PBE+U gives Rb<sub>2</sub>VO<sub>3</sub>F [Pnma, #62] a formation energy per atom of -2.55 eV per atom. BLYP predicts that TiSn<sub>2</sub>GeO<sub>8</sub> [P-1, #2] (remark: doubtful: it includes the strain energy of another functional's geometry) has a formation energy per atom of -1.86 eV per atom.